am-InGaZnO₄, O atom (bonded to 3 Ga; 2.61 Å from the defect) at an O vacancy holding two H (charge +2; as one H on metal and a hydroxyl; the missing O was bonded to 1 In and 2 Ga; nearest metals Ga at 1.9 Å, Ga at 2.1 Å, In at 2.3 Å, Zn at 2.9 Å and Zn at 3.1 Å) by r2SCAN (remark: not checked against measurements; a learned potential made the glass; includes a lasting rearrangement of the glass; without the cell's charged background, about 0.2 eV higher per unit of positive charge; with the core hole its sign may differ) -> O 1s binding energy shift in the initial-state approximation, relative to the O mean in the pristine film 0.05 eV, ΔEB(O 1s, initial state) with respect to the same site in the defect-free cell -0.03 eV